Computed values

Within PBEsol, SrCd₂As₂ (#164) is found to have an atomic volume of 25.1 A^3/atom.